First-principles data

pristine α-Al2O3(0001), surface Al atom (bonded to 3 O, and to Cl of the adsorbate; 0.4 Å above the adsorbate-free surface's top heavy atom) beside intact adsorbed AlMe2Cl, adsorbed at a surface density of 0.73 × 10¹⁴ per cm²; r²SCAN on r²SCAN+rVV10 geometries; ground-state q_Bader(Al) 2.46 e; QTAIM charge of Al in the presence of the core hole, including the hole's charge 2.88 e